r2SCAN+U run on Zn3Cr2O8 (Cmce) finished: volume = 10.9 Å³ per atom
r2SCAN+rVV10 run on NbP2Se6 (P1) finished: volume = 25.7 Å³ per atom
r2SCAN+rVV10 run on Ni2TeS2 (P-1) finished: volume = 17.9 Å³ per atom
r²SCAN run on ZrWO4 (Cmcm) finished: volume = 12.3 Å³ per atom